Calculated properties

| compound | system | functional | remark | result |
|---|---|---|---|---|
| clean (001)-oriented monoclinic HfO$_2$ surface | Si atom (in H7NSi3; bonded to 3 H and N) of reacted trisilylamine (split into H8NSi3 (on Hf and O) and H (on Hf)), coverage = 0.95/nm2 | r2SCAN ΔSCF on r2SCAN+rVV10 geometries | its lab check passed, but had no case like this; the surface is metastable, as it has a lower form; other products may be lower | Si 2p3/2 BE (vs. E$_{vac}$ of the adsorbate-free surface, one-point calibration to experiment) 106.37 eV |
| clean Si(111)-(2×2) adatom–rest-atom surface | surface Si atom (bonded to 3 Si, and to Mo of the adsorbate; 1.2 Å below the adsorbate-free surface's top heavy atom) beside reacted MoO2Cl2 (split into ClMoO2 (on Si) and Cl (on Si)), coverage = 0.65/nm2 | r2SCAN ΔSCF on r2SCAN+rVV10 geometries | its lab check passed, but had no case like this; the real surface's full reconstruction is left out; other products may be lower; less sure, as electrons probably drifted into a level that the hole pulls down | Si 2p3/2 BE (vs. E$_{vac}$ of the adsorbate-free surface, one-point calibration to experiment) 103.92 eV; binding energy offset of the silicon 2p3/2 photoemission peak from the substrate's own peak -0.16 eV; final-state contribution to the Si 2p3/2 core-level shift relative to the substrate peak 0.03 eV |